Computed values

ordered Ge0.5Si0.5O2 (space group P21/c, No. 14), (0 0 1)-oriented surface, t_film = 9.4 Å / DFT-PBEsol / E_vac − E_CBM: 4.73 eV
Sr2ZnGeN (space group P21/m) / PET-OMat-S (machine-learned potential) / heat of formation: -0.56 eV atom⁻¹
Sr4CaB3N6 (space group Im-3m, No. 229), P atom occupying a N lattice site (PN), 1/12 substitution / DFT (r2SCAN) / DOS within ~0.4 eV of E_F: 0.288 states/eV per atom
Hg2SiGeO6 (space group R-3, No. 148) / PBEsol+D3 / heat of formation: -1.66 eV atom⁻¹